Computed values

Co3Al4 intermetallic (R-3m), (01-12) slab
functional: r²SCAN
work function Φ: 4.5 eV

neodymium gallium carbide Nd3GaC3 (Pmma), (210) slab
functional: r2SCAN+D4
work function Φ: 2.6 eV